Calculated properties

| Compound | Functional | Remark | Forward barrier from the local minimum just before the transition state [eV] | Reverse barrier from the local minimum just after the transition state [eV] |
|---|---|---|---|---|
| reaction AlBrI2* → AlBrI* + I* on D023-ZrAl3(110) | non-spin-polarized r2SCAN+rVV10//rev-vdW-DF2 in VASP | the same calculation in rev-vdW-DF2 missed its lab check; these minima needn't be the lowest | 0.029 | 0.233 |
| breakup of surface-bound Al(CH3)2 into adsorbed Al(CH3) and CH3 fragments on the (10-11) face of Ni2Al3 | non-spin-polarized r2SCAN+rVV10//rev-vdW-DF2 in VASP | the same calculation in rev-vdW-DF2 missed its lab check; these minima needn't be the lowest | 0.057 | 0.070 |
| reaction Ti(CH3)2(Cp)* → Ti(CH3)(Cp)* + CH3* on C54-TiSi2(131) | non-spin-polarized r2SCAN+rVV10//rev-vdW-DF2 | the same calculation in rev-vdW-DF2 missed its lab check; these minima needn't be the lowest | 0.038 | 0.178 |
| reaction SiH* → H* + Si* on NiSi(010) | non-spin-polarized r2SCAN+rVV10//rev-vdW-DF2 in VASP | the same calculation in rev-vdW-DF2 missed its lab check; these minima needn't be the lowest | 0.011 | 0.402 |